Simulation summary

Q: What does r²SCAN+rVV10 give for GaSn2I5 in I4/mcm, No. 140?
A: The electron effective mass is 0.33 m_e.

Q: What does anisotropic Eliashberg theory in PBEsol give for BaPb in Cmcm, No. 63?
A: The superconducting critical temperature T_c (anisotropic Migdal–Eliashberg) is 0.0 K.